Computed values

| Compound | Case | Functional | Remark | Core-level Zn 2p binding-energy shift (relative to its element's mean in the defect-free film) [eV] |
|---|---|---|---|---|
| amorphous InGaZnO4 | Zn atom (neighbours O at 1.88, 1.91, 1.98 and 2.06 Å; nearest metal In at 2.92 Å; 2.21 Å from the defect) at interstitial H (charge +1; as a hydroxyl; nearest metals Zn at 2.2 Å, In at 2.5 Å, In at 2.6 Å, Ga at 2.6 Å and In at 2.7 Å) | LAK ΔSCF on r2SCAN geometries | not checked against measurements; a learned potential made the glass; without the cell's charged background, about 0.2 eV higher per unit of positive charge | 0.51 |